{"compound": "MnFe₃PdNi₃", "space_group": "#99", "system": "uniaxial [110] strain of +1%", "method": "PBE", "remark": "doubtful", "density of states within about 0.2 eV of the Fermi level [states/eV per atom]": 0.769, "spin polarisation near the Fermi level [%]": -53.57, "largest spin moment on one atom [μB]": 3.489, "energy relative to the unstrained cell [meV/atom]": 0.471}
{"compound": "Ge₂SiC", "space_group": "#8", "system": "uniaxial [001] strain of +3%", "method": "GFN1-xTB (tight binding)", "density of states within about 0.2 eV of the Fermi level [states/eV per atom]": 0.073, "energy relative to the unstrained cell [meV/atom]": 7.376, "uniaxial stress, positive in tension [GPa]": 4.387}
{"compound": "NaAlTe₂", "space_group": "#38", "system": "with the lattice vectors of AgAlTe₂", "method": "PBE+D3(BJ)", "density of states within about 0.2 eV of the Fermi level [states/eV per atom]": 0.451, "mean Fermi velocity [10⁵ m/s]": 4.735}
{"compound": "Ga₂NSb", "space_group": "#156", "method": "optB88-vdW", "density of states within about 0.2 eV of the Fermi level [states/eV per atom]": 0.371}
{"compound": "NbN", "space_group": "#189", "method": "revPBE", "density of states within about 0.2 eV of the Fermi level [states/eV per atom]": 0.141}
{"compound": "orthorhombic NiGe", "space_group": "#62", "method": "PBE", "density of states within about 0.2 eV of the Fermi level [states/eV per atom]": 0.325}
{"compound": "HfSc₃", "space_group": "#187", "method": "RPBE", "density of states within about 0.2 eV of the Fermi level [states/eV per atom]": 1.874, "mean Fermi velocity [10⁵ m/s]": 1.958}
{"compound": "Ag₃Cu₃Sn₂", "space_group": "#25", "method": "MS2", "density of states within about 0.2 eV of the Fermi level [states/eV per atom]": 0.280}
{"compound": "MgHfOs₂C₄", "space_group": "#99", "method": "RPBE", "density of states within about 0.2 eV of the Fermi level [states/eV per atom]": 0.500}
{"compound": "MoAl", "space_group": "#166", "method": "PBE", "density of states within about 0.2 eV of the Fermi level [states/eV per atom]": 0.641, "mean Fermi velocity [10⁵ m/s]": 5.842}
{"compound": "NbSe₂", "system": "two-dimensional (2D) nanosheet, with the lattice vectors of NbS₂", "method": "PBE", "density of states within about 0.2 eV of the Fermi level [states/eV per atom]": 0.917}
{"compound": "CoAgZn₂", "space_group": "#123", "system": "(001) biaxial strain, ε∥ = +1%, ε⊥ = 0", "method": "PW91", "remark": "doubtful", "density of states within about 0.2 eV of the Fermi level [states/eV per atom]": 0.515}